According to hybrid DFT (HSE06), the Ti_La^{0} defect in NaLaTi2O6 (sodium lanthanum titanate) [R3] (40-atom host supercell, chemical potentials taken from the elemental phases) (remark: doubtful: it includes the strain energy of another functional's geometry) has a formation energy of 3.02 eV.
At the DFT (r2SCAN) level, the V_Ba^{0} defect in Al7ZnBa2 [P-4m2] (40-atom host supercell, chemical potentials taken from the elemental phases) (remark: doubtful) shows a formation energy of 3.57 eV.
At the OFR2 level, the V_Se^{0} defect in MoW3S6Se2 [P-6m2] (36-atom host supercell, chemical potentials taken from the elemental phases) (remark: doubtful: it includes the strain energy of another functional's geometry) shows a formation energy of 2.67 eV.
At the WC level, the V_Se^{0} defect (next to 3 Cd and 1 Mg) in ZnCd6MgSe8 [I-4m2] (32-atom host supercell, chemical potentials taken from the elemental phases) (remark: doubtful: it includes the strain energy of another functional's geometry) shows a formation energy of 3.00 eV.
According to DFT-PBEsol, the V_Mo^{0} defect in PtMo2Nb [P4_2/mmc] (32-atom host supercell, chemical potentials taken from the elemental phases) has a formation energy of 2.53 eV.
According to DFT-PBEsol, the V_As^{0} defect in AuGeAs2 [I-42d] (32-atom host supercell, chemical potentials taken from the elemental phases) has a formation energy of 1.50 eV.
At the DFT-PBEsol level, the V_Mg^{0} defect (site 3 of 3) in Zn3CdMg3O7 [Cm] (28-atom host supercell, chemical potentials taken from the elemental phases) shows a formation energy of 8.15 eV.
At the DFT (r2SCAN) level, the Pd_Bi^{0} defect (site 2 of 2) in Bi3Pd12Cr [P4/mmm] (32-atom host supercell, chemical potentials taken from the elemental phases) shows a formation energy of 0.87 eV.
According to SevenNet-0 (machine-learned potential), the Au_V^{0} defect in AuV [P4/nmm] (supercell of 32 atoms, under vanadium-rich conditions) (remark: doubtful: it relaxed to a cell whose proportions differ from the given one's by over 8%) has a formation energy of 1.39 eV.
At the DFT (r2SCAN) level, the V_Au^{0} defect (next to 8 Au, 3 Ti and 1 Zr) in Au6TiZr [C2/m] (32-atom host supercell, chemical potentials taken from the elemental phases) shows a formation energy of 1.15 eV.
At the DFT-PBEsol level, the V_Hf^{0} defect (next to 9 Ag and 1 Pd) in Ag3PdHf2 [P4mm] (24-atom host supercell, chemical potentials taken from the elemental phases) shows a formation energy of 1.75 eV.
At the PET-OMat-S (machine-learned potential) level, the Ta_Nb^{0} defect in NbTa2TiC3 [R3m] (28-atom host supercell, chemical potentials taken from the elemental phases) shows a formation energy of -0.09 eV.
According to hybrid DFT (HSE06), the V_Nb^{0} defect in PtNb2Si2 [P4/mbm] (30-atom host supercell, chemical potentials taken from the elemental phases) (remark: doubtful: it includes the strain energy of another functional's geometry) has a formation energy of 1.59 eV.
According to optB88-vdW, the Ni_As^{0} defect in NiCa6As2 [P-62m] (27-atom host supercell, chemical potentials taken from the elemental phases) (remark: doubtful: it includes the strain energy of another functional's geometry) has a formation energy of 2.87 eV.
According to DFT (r2SCAN), the Zn_Sc^{0} defect in Zn3Co2Sc3 [P-62m] (24-atom host supercell, chemical potentials taken from the elemental phases) has a formation energy of 1.24 eV.
At the DFT-PBEsol level, a neutral Se vacancy in La2Ta2O5Se2 [I4/mmm] (33-atom cell, from the pure elements) shows a formation energy of 3.60 eV.